The band of the Si-H stretch of SiH bonded to three Si (one mode per cell) at the reacting site before the step Si-H* + BCl3 → Si-BCl2* + HCl on H-terminated Si(100)-(2×1) (one H per dimer atom) (computational cell 1.2 nm² in area) was studied in rev-vdW-DF2, where its d_avg of the bonds involved in the stretching mode equals 1.505 Å. The band of the Si-O stretch of OH bonded to Si (mixed with the bend of OH bonded to Si; motion of the slab's own bonds; one mode per cell) at the reacting site before the step O-H* + O-Hf(NEtMe)3* → (O)2Hf(NEtMe)2* + HNEtMe (earlier: Hf(NEtMe)4 binds at O-H and loses NEtMe as HNEtMe) on a-SiO₂ (4.1 OH/nm²) (computational cell 1.5 nm² in area) was studied in r2SCAN+rVV10 (remark: one small patch, and a learned potential made the glass), where its d_avg of the bonds involved in the stretching mode equals 1.599 Å, its bond-parallel Cartesian force constant k∥ between the two bonded atoms equals 30.2 eV/Å² and its portion of the band attributable to the stated motion equals 39 %. The band of the Mo-F stretch of F bonded to Mo (mixed with the bend of OH bonded to two Al; the higher in wavenumber of 2 such; one mode per cell) at the reacting site after the step O-H* + MoF6 → O-MoF5* + HF on OH-terminated α-Al₂O₃(0001) with 15.3 bridging OH nm⁻² (computational cell 1.4 nm² in area) was studied in r2SCAN+rVV10 (remark: the product may have lower forms), where its d_avg of the bonds involved in the stretching mode equals 1.868 Å, its bond-parallel Cartesian force constant k∥ between the two bonded atoms equals 20.8 eV/Å² and its portion of the band attributable to the stated motion equals 66 %. The band of the symmetric Si-Cl stretch of Cl bonded to Si (mixed with the Si-Si stretch of SiH bonded to two Cl and Si; one mode per cell) at the reacting site after the step SiH2Cl2(g) → SiHCl2* + H* (at the two atoms of one dimer (bare Si and bare Si)) on clean Si0.75Ge0.25(001)-2×1 (computational cell 2.4 nm² in area) was studied in r2SCAN+rVV10 (remark: the product may have lower forms), where its d_avg of the bonds involved in the stretching mode equals 2.054 Å, its bond-parallel Cartesian force constant k∥ between the two bonded atoms equals 14.5 eV/Å² and its portion of the band attributable to the stated motion equals 51 %. Within r2SCAN+rVV10, the band of the antisymmetric N-H stretch of weakly hydrogen-bonded NH2 bonded to Si (the lower in wavenumber of 2 such; one mode per cell) at the reacting site after the step Mo(CO)6 → Mo(CO)5* + CO on NH₂/NH-terminated β-Si₃N₄(0001) (6.0 NH₂ nm⁻², 6.0 NH nm⁻²) (computational cell 1.5 nm² in area) (remark: the product may have lower forms) is found to have a d_avg of the bonds involved in the stretching mode of 1.011 Å, a bond-parallel Cartesian force constant k∥ between the two bonded atoms of 41.8 eV/Å² and a d(H···N) of 2.23 Å. Within r2SCAN+rVV10, the band of the Si-O stretch of O bonded to three Mg and Si (one mode per cell) at the reacting site after the step O-H* + SiMe3(NMe2) → O-SiMe3* + HNMe2 on hydroxylated MgO(111), with 13.1 bridging OH per nm² (computational cell 0.9 nm² in area) (remark: the product may have lower forms) is found to have a d_avg of the bonds involved in the stretching mode of 1.621 Å, a bond-parallel Cartesian force constant k∥ between the two bonded atoms of 28.1 eV/Å² and a portion of the band attributable to the stated motion of 70 %. Within r2SCAN+rVV10, the band of the antisymmetric N-H stretch of weakly hydrogen-bonded NH2 bonded to Al (4 modes per cell) at the reacting site after the step N-H* + MoO2Cl2 → N-MoO2Cl* + HCl on AlN(10-10), with one NH2 on each top Al and one H on each top N (0.9 nm² cell) (remark: the product may have lower forms) is found to have a d_avg of the bonds involved in the stretching mode of 1.015 Å, a bond-parallel Cartesian force constant k∥ between the two bonded atoms of 40.8 eV/Å² and a hydrogen-bond length from H to N or O of 2.31 Å. Within PBEsol, the band of the O-H stretch of hydrogen-bonded OH bonded to two Hf (the highest in wavenumber of 3 such; one mode per cell) at the reacting site after the step (O)2HfCl2* + H2O → (O)2HfCl(OH)* + HCl (earlier: HfCl4 binds at O-H and loses Cl as HCl, then the grafted group loses Cl as HCl to another O-H) on hydroxylated monoclinic HfO₂(-111) with terminal and bridging OH densities of 2.3 and 2.3 nm⁻² respectively (computational cell 1.3 nm² in area) (remark: the product may have lower forms) is found to have a d_avg of the bonds involved in the stretching mode of 1.000 Å.